Q: What does DD-RSH-CAM, as a correction to r²SCAN+rVV10 give for the chalcopyrite AlCuSe2(110) surface?
A: The ionisation energy by DD-RSH-CAM is 6.47 eV and the electron affinity by DD-RSH-CAM is 3.39 eV.